With RPBE//rev-vdW-DF2, we obtain for the reaction Rh(CH2CHCHCH2)(Cp)* → Rh(Cp)* + CH2CHCHCH2* on Rh(211) precovered with 11.2 H per nm² (simulation cell of 1.78 nm² in the surface plane) an activation energy (Ea) relative to the adsorbed reactant state of 0.10 eV and a transition-state energy referenced to the vapor-phase reactant of 0.06 eV. With rev-vdW-DF2, we obtain for the band of the symmetric C-H stretch of CH3 bonded to Ga (one mode per cell) at the reacting site after the step GaMe3 → GaMe2* + Me* on bare Mo(110) (1.1 nm² cell) (remark: not checked against measurements; the product may have lower forms) an IIR per cell (E ⊥ surface) of 9.6 km/mol.